{"formula": "bilayer of GaSe-type GaInS2 (S-Ga-In-S from the bottom) on GaSe with its upper layer shifted 5/6 of the cell's long diagonal from AbbA AbbA stacking", "case": "sites lettered from the bottom, anions in capitals, strained to a common lattice, AbbA BccB is at 1/3", "xc": "r²SCAN+rVV10", "remark": "not checked against measurements", "energy relative to AbbA BccB stacking [meV per unit cell]": 44.98, "interlayer spacing between the facing atomic planes [Å]": 3.605, "electrostatic potential step (vacuum above minus below) [mV]": -372.5}